Computed values

Q: What does r²SCAN give for silver metaborate (AgBO2) (I-42d, #122) (evaluated at temperature T = 600 K)?
A: The cubic forces at classical thermal displacements percent of harmonic is 19, the four phonon percent of heat carrying phonons scattering is 18 and the tunnelling percent of conductivity is 19.

Task: estimate the r2SCAN+rVV10 result for CaSrBa2Se4 (P2/m, #10) (evaluated at temperature T = 300 K).
Answer: median free path (heat carriers) 36 nm, median speed (heat carriers) 1.9 km/s and median lifetime (heat carriers) 17 ps